First-principles data

RPBE//rev-vdW-DF2 run on cleavage of hydrogen from surface-bound SiH₂N(CH₃)₂, with SiHN(CH₃)₂ and H both staying adsorbed, on CoSi₂(111) terminated by silicon finished: Ea from the adsorbed reactant = 0.59 eV
optB88-vdW//rev-vdW-DF2 run on the reaction CH2* → CH* + H* on Ir(111) precovered with 3.9 C per nm², 1.03 nm² cell (remark: the same calculation in rev-vdW-DF2 missed its lab check on clean surfaces' barriers; an adsorbed state may be short-lived; the search may have missed a lower arrangement of the layer) finished: Ea from the adsorbed reactant = 0.16 eV
optB88-vdW//rev-vdW-DF2 run on F-transfer step from adsorbed SiH₂F₂ to the W(110) surface, SiH₂F₂* → SiH₂F* + F* (remark: the same calculation in rev-vdW-DF2 missed its lab check; it probably has a faster way to split) finished: Ea from the adsorbed reactant = 0.45 eV, transition-state energy relative to the gas-phase reactant = -1.68 eV
rev-vdW-DF2 run on the reaction CH3N* → CH3* + N* on Si-terminated C49-TiSi2(021) (axes a < c < b) (remark: this method missed its lab check) finished: Ea from the adsorbed reactant = 1.84 eV
optB88-vdW//rev-vdW-DF2 run on the reaction Al(C2H5)2F* → Al(C2H5)2* + F* on Al/Rh-terminated RhAl(110) (remark: the same calculation in rev-vdW-DF2 missed its lab check; the top lies below the separated reactants or products) finished: Ea from the adsorbed reactant = 0.77 eV, transition-state energy relative to the gas-phase reactant = -1.13 eV
optB88-vdW//rev-vdW-DF2 run on surface reaction SiClN(C(CH₃)(NCH₃))(CH₃)(ads) → SiN(C(CH₃)(NCH₃))(CH₃)(ads) + Cl(ads) on NiSi₂(111) with Si termination (remark: the same calculation in rev-vdW-DF2 missed its lab check) finished: Ea from the adsorbed reactant = 0.57 eV
optB88-vdW//rev-vdW-DF2 run on surface reaction Ta(NH₃)Br(a) → Ta(NH₃)(a) + Br(a) on the N termination of ε-TaN(101̄1) (remark: the same calculation in rev-vdW-DF2 missed its lab check) finished: Ea from the adsorbed reactant = 0.28 eV
optB88-vdW//rev-vdW-DF2 run on CH₂C(O)CHC(C)O* → CH₂C(CH)O* + CCO* on Ru(0001) (remark: the same calculation in rev-vdW-DF2 missed its lab check) finished: Ea from the adsorbed reactant = 0.91 eV
r2SCAN+rVV10//rev-vdW-DF2 run on cleavage of oxygen from surface-bound HCO, with CH and O both staying adsorbed, on Al₃Ta(110) terminated by aluminum (remark: the same calculation in rev-vdW-DF2 missed its lab check) finished: Ea from the adsorbed reactant = 0.10 eV
optB88-vdW//rev-vdW-DF2 run on CH₂CHCH₂(ads) → CH₂CH(ads) + CH₂(ads) on PtSi(011) with Si termination, axes b < a < c (remark: the same calculation in rev-vdW-DF2 missed its lab check) finished: Ea from the adsorbed reactant = 1.95 eV
optB88-vdW//rev-vdW-DF2 run on *CH₃N(CH₂)CH₃ → *CH₃N(CH₂)CH₂ + *H on the Al/Sc-terminated Al₃Sc(111) facet (remark: the same calculation in rev-vdW-DF2 missed its lab check) finished: Ea from the adsorbed reactant = 1.29 eV
r2SCAN+rVV10//rev-vdW-DF2 run on ZnCl* + * → Zn* + Cl* on Mo(110), with * a surface site (remark: the same calculation in rev-vdW-DF2 missed its lab check) finished: Ea from the adsorbed reactant = 0.13 eV
rev-vdW-DF2 run on Mo(H₂O)(NH₂)* dissociation to Mo(NH₂)* + H₂O* on β-Mo₂N(001) (Mo/N termination) (remark: this method missed its lab check; the saddle is mainly another motion than the bond's breaking) finished: Ea from the adsorbed reactant = 0.68 eV
RPBE//rev-vdW-DF2 run on cleavage of chlorine from surface-bound TaCl₂, with TaCl and Cl both staying adsorbed, on TaSi₂(101̄2) terminated by silicon finished: Ea from the adsorbed reactant = 0.05 eV
RPBE//rev-vdW-DF2 run on *NH₂CH₂CH₂N → *NHCH₂CH₂N + *H on the Al/Ni-terminated NiAl(110) facet finished: Ea from the adsorbed reactant = 1.19 eV
optB88-vdW//rev-vdW-DF2 run on reaction Zr(cyclo[CCHCHCHCH])* → Zr* + cyclo[CCHCHCHCH]* on Si-terminated ZrSi2(021) (axes c < a < b) (remark: the same calculation in rev-vdW-DF2 missed its lab check) finished: Ea from the adsorbed reactant = 2.29 eV
optB88-vdW//rev-vdW-DF2 run on reaction RhCp(CO)* → Rh(CO)* + (Cp)* on Si-terminated MnP-type RhSi(011) (axes b < a < c) (remark: the same calculation in rev-vdW-DF2 missed its lab check; a much lower path may exist; DFT didn't follow the whole path) finished: Ea from the adsorbed reactant = 1.23 eV
optB88-vdW//rev-vdW-DF2 run on CH₃CHC* → CH₂CHC* + H* on the Si-terminated tetragonal MoSi₂(112) surface (remark: the same calculation in rev-vdW-DF2 missed its lab check; the surface itself rearranges) finished: Ea from the adsorbed reactant = 0.62 eV
RPBE//rev-vdW-DF2 run on dissociation step *Al(CH₂CHCH₂)(C₂H₅) → *Al(C₂H₅) + *CH₂CHCH₂ on the (110) facet of CoAl terminated by both Al and Co finished: Ea from the adsorbed reactant = 0.26 eV
r2SCAN+rVV10//rev-vdW-DF2 run on the reaction SiH2CH3* → SiHCH3* + H* on Ni/Si-terminated NiSi(111) (remark: the same calculation in rev-vdW-DF2 missed its lab check) finished: Ea from the adsorbed reactant = 0.31 eV
RPBE//rev-vdW-DF2 run on surface step Rh(CH₃C(O)CHC(CH₂)O)(C₂H₄)₂* → Rh(C₂H₄)₂* + CH₃C(O)CHC(CH₂)O* on the Rh(111) surface finished: Ea from the adsorbed reactant = 0.31 eV
optB88-vdW//rev-vdW-DF2 run on the reaction SiCl2I* → SiCl2* + I* on Si-terminated TiSi(210) (axes b < c < a) (remark: the same calculation in rev-vdW-DF2 missed its lab check) finished: Ea from the adsorbed reactant = 0.04 eV
optB88-vdW//rev-vdW-DF2 run on cleavage of iodine from surface-bound AlClI₃, with AlClI₂ and I both staying adsorbed, on Al₃Ti(110) terminated by aluminum (remark: the same calculation in rev-vdW-DF2 missed its lab check; a bond is so stretched that an adsorbate may be little more than its pieces; further bonds break past the saddle) finished: Ea from the adsorbed reactant = 0.01 eV
r2SCAN+rVV10//rev-vdW-DF2 run on the reaction C2H5* → CH3* + CH2* on Cu(111) (remark: the same calculation in rev-vdW-DF2 missed its lab check) finished: Ea from the adsorbed reactant = 1.52 eV